Simulation summary

DFT-HSE06 gives a substitutional S impurity (S_C) in C (carbon) (Fd3̄m, #227) (charge +1, 1 unpaired electron) (remark: from a small supercell, whose images affect the defect strongly) a distance from S to C (the 3 nearest C) of 1.67 Å and a distance from S to C (the 4th nearest C) of 1.79 Å.

transition-state theory on optB88-vdW//r2SCAN+rVV10 predicts that the reaction O-[C3H9Si]* + Ru(EtCp)2 → O-Ru(EtCp)* + [C3H9Si]EtCp (Ru(EtCp)2 = bis(ethylcyclopentadienyl)ruthenium) at a full inhibitor layer of (dimethylamino)trimethylsilane (bound by SiMe3(NMe2) + H* → SiC3H9* + C2H7N; 2.7 per nm²), less one molecule per cell, on OH-terminated a-WO₃ (4.1 OH/nm²) as a model for tungsten native oxide (1.46 nm² cell, gas at 10 Pa) (remark: not checked against measurements; from a constrained structure, not a true saddle; one patch of a glass that a learned potential made; the final products' energy is unknown; with estimated vibrations) has a log10 of the net rate per site in s⁻¹, ignoring competing reactions (150 °C) of -56.2, a log10 of the net rate per site in s⁻¹, ignoring competing reactions (250 °C) of -45.7 and a log10 of the net rate per site in s⁻¹, ignoring competing reactions (350 °C) of -38.5.

DFT-r2SCAN gives the tetragonal (P42/nmc) phase of ZrO₂ doped with In on 6.25% of cation sites, with 1.56% of the O sites vacant for charge compensation (clamped to the polar phase's (111) plane at 0% biaxial strain, in its own lowest orientation, one quasi-random Zr30In2O63 cell) (remark: not checked against measurements) a shortest edge of the pseudocubic cell of 5.098 Å, a middle edge of the pseudocubic cell of 5.104 Å and a longest edge of the pseudocubic cell of 5.229 Å.

optB88-vdW//rev-vdW-DF2 gives the conversion of adsorbed NiCl₂ and adsorbed SiCl₃ into adsorbed NiCl and adsorbed SiCl₄ on Si-terminated NiSi₂(111) (remark: the same calculation in rev-vdW-DF2 missed its lab check; a lower minimum lies just before the saddle; only an estimate, as no saddle converged; further bonds break past the saddle) an activation barrier from the separately adsorbed reactants of 0.67 eV.

LAK on r2SCAN geometries gives an O atom (neighbours Zn at 2.04 Å (which has 4 O), In at 2.17 Å (5 O), In at 2.22 Å (5 O), In at 2.30 Å (4 O); 2.48 Å from the defect) at an O vacancy (charge +1; the missing O was bonded to 3 In; nearest metals In at 2.1 Å, In at 2.3 Å, In at 2.4 Å, Ga at 3.6 Å and Zn at 3.7 Å) in amorphous InGaZnO4 of low density (5.53 g/cm³) (remark: not checked against measurements; a learned potential made the glass; this form is never the stable one in HSE06) an isotropic ¹⁷O hyperfine coupling of -99.0 MHz, a principal ¹⁷O hyperfine value (smallest in size) of -87.0 MHz, a principal ¹⁷O hyperfine value (middle in size) of -88.0 MHz and a principal ¹⁷O hyperfine value (largest in size) of -123 MHz.

r2SCAN-D4//PBE0-D3(BJ) predicts that the gas-phase reaction Zr(NMe2)3(OiPr) → Zr(NMe2)2(OiPr) + NMe2 (remark: not checked against measurements) has a bond dissociation enthalpy at 298 K of 340.2 kJ/mol.

DFT-r2SCAN predicts that Ta at the Σ5 (210)[001] symmetric tilt grain boundary in fcc Cu (substituting for Cu, 3.5 solute atoms per nm²) has a shortest Ta-Cu distance of 2.64 Å, a Bader charge of the Ta solute of 1.25 e and an expansion normal to the boundary, relative to the clean one of 0.20 Å.

DFT-r2SCAN predicts that a Zn atom (bonded to 4 O; 3.47 Å from the defect) at interstitial H (charge -1; as a hydroxyl; nearest metals Zn at 2.5 Å, Zn at 2.5 Å, Zn at 2.7 Å, In at 2.9 Å and Zn at 3.1 Å) in a-InZnO (In:Zn = 1:2) (remark: such values missed their lab check; a learned potential made the glass; it may ionize in a larger cell; metals trap two of the electrons, and in HSE06 such forms are almost never as stable as charge +1; includes a lasting rearrangement of the glass) has a quadrupole coupling C_Q of ⁶⁷Zn of -11.7 MHz and a field-gradient asymmetry η of 0.74.

r2SCAN+rVV10 gives the reaction C2F3O2* + H2 → CF3COOH + H* at a full inhibitor layer of CF3COOH (bound by CF3COOH + OH* → C2O2F3* + H2O; 3.6 per nm²) on amorphous Al₂O₃ film surface with an areal OH density of 7.2/nm² (1.11 nm² cell) (remark: one patch of a glass that a learned potential made; the slab has a lower form) a Bader charge of the reacting Al atom at the transition state of 2.58 e.

DFT-HSE06 predicts that missing O atom near the interface of amorphous HfO₂ with amorphous InGaZnO₄ (5.1 Å into the amorphous InGaZnO4 from interface 1, at a site bonded to 2 Ga + 1 In + 1 Zn) (remark: one site in one model; a metastable level; the glass itself may hold the carrier; this method missed its lab check) has a transition level above valence band of amorphous InGaZnO4 (+1/0) of 2.22 eV, a transition level below conduction band of amorphous InGaZnO4 (+1/0) of 0.40 eV, a transition level above valence band of amorphous HfO2 (+1/0) of 1.98 eV and a transition level below conduction band of amorphous HfO2 (+1/0) of 3.57 eV.

scalar-relativistic Hartree-Fock predicts that the isolated neutral W–Bi diatomic system (lowest electronic state found, relative to the separate atoms) (remark: not checked against measurements; lacks spin-orbit coupling, which matters here) has an interaction energy (1.2 Å apart) of 159.3 eV, an interaction energy (1.3 Å apart) of 108.3 eV, an interaction energy (1.4 Å apart) of 74.34 eV, an interaction energy (1.5 Å apart) of 50.99 eV, an interaction energy (1.6 Å apart) of 34.75 eV and an interaction energy (1.8 Å apart) of 15.95 eV.

r2SCAN + Boltzmann transport with a constant mean free path predicts that SrIrIn₄ (Pmma, #51) (r2SCAN structure, axes b < c < a) (remark: this method missed its lab check) has an ordinary weak-field Hall coefficient at 295 K (negative if electron-like) (field along a) of 8.38 ×10⁻¹⁰ m³/C, an ordinary weak-field Hall coefficient at 295 K (negative if electron-like) (field along b) of 5.92 ×10⁻¹⁰ m³/C, an ordinary weak-field Hall coefficient at 295 K (negative if electron-like) (field along c) of 9.50 ×10⁻¹⁰ m³/C and an ordinary weak-field Hall coefficient at 295 K (negative if electron-like) (averaged over directions) of 7.93 ×10⁻¹⁰ m³/C.

rev-vdW-DF2 predicts that CH₂CH* → CH₂C* + H* on Al/Sc-terminated Al₃Sc(111) has a C-H distance in the transition state (breaking bond) of 1.61 Å, a magnitude of the transition state's imaginary frequency (rigid slab) of 1158 cm-1, a net Bader charge on the adsorbate in the transition state of -1.87 e and a zero-point correction to the forward barrier of -0.15 eV.

optB88-vdW//r2SCAN+rVV10 gives tetraisopropoxohafnium adsorbed on a full inhibitor layer of acetic acid (bound by AcOH + NH2* → C2H3O2* + NH3; 4.3 per nm²) on a-Si₃N₄ with an areal density of 4.3 per nm² for NH₂ and 4.3 per nm² for NH (1.16 nm² cell) (remark: not checked against measurements; crowded by its periodic images; one patch of a glass that a learned potential made; the slab has a lower form) a molecular adsorption energy (negative if bound) of -1.38 eV.

DFT-r2SCAN predicts that an O atom (bonded to 3 In and 1 Zn; 2.97 Å from the defect) at an O vacancy (charge +2; the missing O was bonded to 3 In; nearest metals In at 2.2 Å, In at 2.4 Å, In at 2.6 Å, In at 3.2 Å and Zn at 3.3 Å) in a-InZnO (In:Zn = 2:1) (remark: not checked against measurements; a learned potential made the glass; without the cell's charged background, about 0.2 eV higher per unit of positive charge; with the core hole its sign may differ) has an initial-state O 1s binding-energy shift (relative to its element's mean in the defect-free film) of 0.00 eV and an initial-state O 1s binding-energy shift (relative to the same atom without the defect) of 0.17 eV.

r2SCAN+rVV10 predicts that the reaction O-H* + SiMe3Cl → O-SiMe3* + HCl (first ligand exchange) on OH-covered a-SiO₂ with 4.1 OH nm⁻² (1.45 nm² cell) (remark: not checked against measurements; one patch of a glass that a learned potential made; the reference surface relaxed to a lower form) has an adsorption energy before reaction (negative if bound) of -0.81 eV, a reaction energy (from the separated reactants to the separated products) of -0.21 eV, a reaction energy (from the separated reactants to the separated products, at the best site found) of -0.32 eV, a reaction energy (from the separated reactants to the adsorbed products, before desorption) of -0.55 eV and a desorption energy of the gaseous product of 0.34 eV.

ωB97M-V//ωB97X-D3(BJ) gives dissociative ionization of gaseous W(CO)₂(N₂) to W(CO)(N₂)⁺ + CO + 2e⁻ by electron impact (remark: not checked against measurements) a thermochemical threshold energy at 0 K of 8.82 eV.

ωB97M-V//ωB97X-D3(BJ) gives gaseous InMe2 (name: dimethylindium) a root-mean-square radius of the extra electron's orbital in the relaxed anion of 2.3 Å.

DFT-r2SCAN gives Si on the Hf site complexed with N on the O site (Si_Hf–N_O) in monoclinic hafnia (P2₁/c, #14) (charge -1, at a 4-fold site of O, C1 symmetry, atom: the defect's N, with 1 Si, 3 Hf and 4 O as neighbours) a single-atom (Einstein) wavenumber (stiffest axis, with all other atoms held) of 716 cm-1, a single-atom (Einstein) wavenumber (middle axis, with all other atoms held) of 542 cm-1 and a single-atom (Einstein) wavenumber (softest axis, with all other atoms held) of 500 cm-1.

rev-vdW-DF2 predicts that SiMe2(NMe2)2 adsorbed on W(110), with half a layer of O in threefold hollows (2×1) (coverage 0.88 per nm², intact) (remark: not checked against measurements) has an adsorption energy (negative if bound) of -0.74 eV.

scalar-relativistic ωB97M-V predicts that an isolated pair of neutral B and N atoms (lowest electronic state found, relative to the separate atoms) (remark: not checked against measurements) has an interaction energy (0.25 Å apart) of 566.0 eV, an interaction energy (0.3 Å apart) of 376.9 eV, an interaction energy (0.35 Å apart) of 263.0 eV, an interaction energy (0.4 Å apart) of 191.2 eV, an interaction energy (0.45 Å apart) of 143.8 eV and an interaction energy (0.5 Å apart) of 110.9 eV.

rev-vdW-DF2 gives B substituting for one Al atom at a depth of 4.1 Å in Al/Co-terminated CoAl(110) a height of B above the clean surface's top atoms of -4.13 Å, a displacement of B from the lattice site of 0.01 Å, a distance from B to the nearest Co of 2.22 Å, a Bader charge of B of -0.26 e and a largest displacement of a host atom of 0.22 Å.

HSE06 ΔSCF on r2SCAN geometries predicts that interstitial F complexed with P on the Ge site (Fᵢ–P_Ge) in zinc blende SiGe (an ordered alloy, charge 0, atom: Si with 1 F at 1.77 Å and 3 Ge at 2.41 Å, 1.8 Å from the defect) (remark: such values missed their lab check; one k-point can split like atoms by about 0.3 eV; the frozen core may make Si's shifts 10 to 20% too large) has a core-level Si 2p binding-energy shift (relative to the perfect crystal) of 0.68 eV.

r2SCAN+rVV10 predicts that one Cl2 molecule in methyl-terminated OSG (SiCOH) with Me/Si ≈ 0.67 (Si₂₇C₁₈O₄₅H₅₄ cell) (at one cell's lowest site, centred 2.87 Å from the nearest atom of the undisturbed glass, closest contact Cl to O 2.72 Å, at rest) (remark: the glass is a bond-switching model; for the intact gas, which may also react with the glass) has a Bader charge of the molecule of -0.03 e, a bond length in the molecule of 1.999 Å, a largest displacement of an atom of the glass of 0.35 Å and a strain energy of the glass of 0.03 eV.